HSE06+BSE gives B1 N1 in Fmm2 (under +4.5% shear between [100] and [010]) a binding energy E_bind of the lowest momentum-direct exciton of 0.695 eV, a lowest bright exciton energy of 5.044 eV and a n(589 nm) with excitonic effects of 2.203. When unstrained B1 N1 (hexagonal, P63/mmc) is measured, the exciton binding energy is 130 meV. When unstrained B1 N1 (zincblende, F-43m) is measured, the refractive index is 2.117 (nominally at 540-590 nm). HSE06+BSE gives C1 F5 N1 S2 in P1̄ (P = 3 GPa) a binding energy E_bind of the lowest momentum-direct exciton of 3.059 eV. HSE06+BSE gives C₄H₅BrN₂O in P1̄ (P = 1 GPa) a binding energy E_bind of the lowest momentum-direct exciton of 1.262 eV, a lowest bright exciton energy of 3.927 eV and a n(589 nm) with excitonic effects of 1.899. HSE06+BSE predicts that Li1 O3 Ta1 in Pnma has a binding energy E_bind of the lowest momentum-direct exciton of 0.481 eV and a n(589 nm) with excitonic effects of 2.251. When Li1 O3 Ta1 (R3c) is measured, the refractive index is 2.18 (at 633 nm, zero field). G0W0+BSE predicts that 2H-YCuO₂ in P6₃/mmc (biaxially strained by -4.5% in the (0001) plane) has a binding energy E_bind of the lowest momentum-direct exciton of 0.752 eV, a reflectivity at 589 nm of 18.71 % and a n(589 nm) of 2.524. HSE06+BSE predicts that F3 H1 Li4 in Pm3̄m has a binding energy E_bind of the lowest momentum-direct exciton of 1.663 eV, a lowest bright exciton energy of 6.963 eV and a n(589 nm) with excitonic effects of 1.597. HSE06+BSE predicts that C1 Cl1 N1 in I4mm has a binding energy E_bind of the lowest momentum-direct exciton of 3.838 eV, a lowest bright exciton energy of 4.281 eV and a n(589 nm) with excitonic effects of 1.637. HSE06+BSE predicts that tetragonal perovskite SrHfO₃ (+1.5% strain along the [110] axis, no transverse cell relaxation) has a binding energy E_bind of the lowest momentum-direct exciton of 0.535 eV and a n(589 nm) with excitonic effects of 2.132.